Computed values

compound & symmetry & case & functional & remark & surface energy [J/m2] \\
\hline
B4PAsSb2 (11-20) & R3m & 3.5-Å-thick slab & vdW-DF2 & doubtful: it includes the strain energy of another functional's geometry & 0.6 \\